Calculated properties

formula & case & theory & remark & result \\
\hline
pristine (110) face of NiAl & ordered monolayer of the phosphonic acid C18H39O3P (R-PO(OH)2 → RPO3* + H2, R = octadecyl), 4.33 molecules per nm², 1 per cell & optB88-vdW on rev-vdW-DF2 geometries & not checked against measurements & reaction energy per molecule (from the uncoated surface and the gas, negative if favourable) -4.46 eV \\
unmodified nickel (111) & ordered monolayer of the carboxylic acid C5H10O2 (R-COOH → RCOO* + ½ H2, R = butyl), 4.81 molecules per nm², 1 per cell & rev-vdW-DF2 & not checked against measurements & reaction energy per molecule (from the uncoated surface and the gas, negative if favourable) -1.15 eV; reaction energy per area (from the uncoated surface and the gas, negative if favourable) -5.5 eV/nm²; work function of the uncoated surface 5.37 eV \\
TiO$_{2}$ (anatase, (101) surface, no adsorbates) & ordered monolayer of the phosphonic acid C11H23O3P (R-PO(OH)2 → RPO3H* + H*, R = undec-10-enyl, H* on a surface anion), 2.58 molecules per nm², 1 per cell & rev-vdW-DF2 & not checked against measurements & reaction energy per molecule (from the uncoated surface and the gas, negative if favourable) -3.00 eV; reaction energy per area (from the uncoated surface and the gas, negative if favourable) -7.8 eV/nm² \\
unmodified cobalt (0001) & ordered monolayer of the phosphonic acid C12H11O3P (R-PO(OH)2 → RPO3H* + ½ H2, R = biphenyl-4-yl), 3.81 molecules per nm², 2 per cell & r²SCAN+rVV10 on rev-vdW-DF2 geometries & not checked against measurements & reaction energy per molecule (from the uncoated surface and the gas, negative if favourable) -2.42 eV; work function of the uncoated surface 5.12 eV \\